r2SCAN+rVV10 predicts that rhombohedral P2 Pt1 S6 (space group R3) has a cell volume per atom of 20.7 Å^3/atom.
r2SCAN+rVV10 gives In3Sn2GeTe6 (space group C2/m) a density of states at the Fermi energy including spin-orbit interaction of 0.39 per eV per atom.